First-principles data

Within r²SCAN+rVV10, strontium gold antimonide (Sr2AuSb) (space group Fm-3m, cubic) is found to have a cell volume per atom of 30.1 Å³ per atom.